Calculated properties

PBEsol predicts that an adsorbed Cr monomer at a type-B step (triangular microfacet) on Ru(0001) (remark: the same calculation in r2SCAN+rVV10 missed its lab check on metal adatoms; functionals disagree on its spin) has a ΔE_ads at the bottom of the step, from the free atom (negative for exothermic adsorption) of -4.137 eV.